Ta2Ru5B2P (space group P4/mbm) by r2SCAN -> mean Bader charge (Ta) 1.42 e, mean Bader charge (Ru) -0.38 e, mean Bader charge (B) -0.32 e, mean Bader charge (P) -0.28 e
tetragonal Sn₄ZnRu (space group I4/mcm) by r2SCAN -> mean Bader charge (Ru) -0.78 e, mean Bader charge (Zn) 0.21 e, mean Bader charge (Sn) 0.14 e
orthorhombic SnAg₂Tl₂Te₄ (space group Fmm2) by r2SCAN+rVV10 -> mean Bader charge (Tl) 0.49 e, mean Bader charge (Ag) 0.13 e, mean Bader charge (Sn) 0.79 e, mean Bader charge (Te) -0.51 e
Ba2Ni4Ga3Sn (space group P-4m2) by r2SCAN -> mean Bader charge (Ba) 1.20 e, mean Bader charge (Ni) -0.52 e, mean Bader charge (Ga) -0.11 e, mean Bader charge (Sn) -0.01 e
tetragonal AgPdSr₂N (space group P4/mmm) by r2SCAN -> mean Bader charge (Sr) 1.38 e, mean Bader charge (Pd) -0.30 e, mean Bader charge (Ag) -1.04 e, mean Bader charge (N) -1.41 e
trigonal PtZnTeO₆ (space group P3̄1c) by r2SCAN -> mean Bader charge (Zn) 1.47 e, mean Bader charge (Pt) 1.65 e, mean Bader charge (Te) 3.35 e, mean Bader charge (O) -1.08 e
hexagonal Ga₂Zr₆B (space group P6̄2m) by r2SCAN -> mean Bader charge (Zr) 0.92 e, mean Bader charge (Ga) -1.69 e, mean Bader charge (B) -2.11 e
Au5GeSb4 (space group I4/mmm) by r2SCAN -> mean Bader charge (Au) -0.56 e, mean Bader charge (Ge) 0.48 e, mean Bader charge (Sb) 0.58 e
tetragonal Fe₅VTi₂B₂ (space group P4/mbm) by r2SCAN -> mean Bader charge (Ti) 1.47 e, mean Bader charge (V) 0.90 e, mean Bader charge (Fe) -0.48 e, mean Bader charge (B) -0.72 e
triclinic Ag₄CaF₆ (space group P1) by r2SCAN -> mean Bader charge (Ag) 0.73 e, mean Bader charge (Ca) 1.68 e, mean Bader charge (F) -0.77 e
trigonal Al₆Ta₁₀B (space group P3̄1m) by r2SCAN -> mean Bader charge (Ta) 0.29 e, mean Bader charge (Al) -0.18 e, mean Bader charge (B) -1.81 e
orthorhombic Co₂NpGeC (space group Cmcm) by r2SCAN -> mean Bader charge (Np) 1.66 e, mean Bader charge (Co) -0.03 e, mean Bader charge (Ge) -0.36 e, mean Bader charge (C) -1.23 e